Computed values

With r²SCAN+rVV10, we obtain for NaAs (P2_12_12_1, No. 19) a density of 3.44 g/cm³, an energy above competing phases of 6 meV/atom and a cohesive energy of 2.60 eV/atom.
Calculations on ThMnCuSi2 (P4_2/mmc, No. 131) with DFT (r2SCAN) yield a density of 7.90 g/cm³, an energy above competing phases of 10 meV/atom, a cohesive energy of 5.09 eV/atom and a states at Fermi level of 0.31 per eV per atom.
Calculations on Eu2PH2 (P-3m1, No. 164) with DFT (r2SCAN) yield a density of 5.74 g/cm³, an energy above competing phases of 41 meV/atom, a cohesive energy of 3.40 eV/atom and a states at Fermi level of 1.40 per eV per atom.
Calculations on K5CuAs2 (P6_3/mmc, No. 194) with r²SCAN+rVV10 yield a density of 2.60 g/cm³, an energy above competing phases of -3 meV/atom and a cohesive energy of 2.32 eV/atom.
With DFT (r2SCAN), we obtain for Li2Si2O5 (P-4) a density of 2.35 g/cm³, an energy above competing phases of 79 meV/atom and a cohesive energy of 5.72 eV/atom. In the lab, Li2Si2O5 (amorphous) shows a density of 2.347 g/cm³.
Calculations on RbMn3CrO8 (P-3m1, No. 164) with r²SCAN+rVV10 yield a density of 3.75 g/cm³ and a cohesive energy of 5.07 eV/atom.
With DFT (r2SCAN), we obtain for RbYBeF6 (P2_1/m, No. 11) a density of 4.00 g/cm³, an energy above competing phases of -20 meV/atom and a cohesive energy of 5.44 eV/atom.
Calculations on LiNi2MnO4 (P1, No. 1) with r²SCAN+U yield a density of 5.56 g/cm³ and an energy above competing phases of 6 meV/atom.
With DFT (r2SCAN), we obtain for α-NaVO2 a density of 4.27 g/cm³.
With DFT (PBE), we obtain for δ-YH2 a density of 4.28 g/cm³, an energy above competing phases of -26 meV/atom, a cohesive energy of 3.62 eV/atom and a states at Fermi level of 0.23 per eV per atom. In experiments on it, the density is 4.293 g/cm³ (X-ray).
With r²SCAN+rVV10, we obtain for NaCuMn2O6 (Cmcm, No. 63) a density of 4.14 g/cm³, an energy above competing phases of 13 meV/atom and a cohesive energy of 4.66 eV/atom.
Calculations on KTl2Ag3S3 (R-3c, No. 167) with r²SCAN+rVV10 yield a density of 6.73 g/cm³, an energy above competing phases of 19 meV/atom and a cohesive energy of 3.16 eV/atom.
Calculations on Ag2TcI6 (R-3) with r²SCAN+rVV10 yield a density of 6.01 g/cm³, an energy above competing phases of -4 meV/atom and a cohesive energy of 2.65 eV/atom.
Calculations on NaAuSb (P6_3mc, No. 186) with r²SCAN+rVV10 yield a density of 8.51 g/cm³, an energy above competing phases of 58 meV/atom, a cohesive energy of 2.92 eV/atom and a states at Fermi level of 0.45 per eV per atom.
Calculations on BaSrCr2O4 (P4/mmm, No. 123) with DFT (r2SCAN) yield a density of 5.64 g/cm³ and a cohesive energy of 5.24 eV/atom.
With HSEsol, we obtain for HgThSe2 (Amm2, No. 38) a density of 10.04 g/cm³.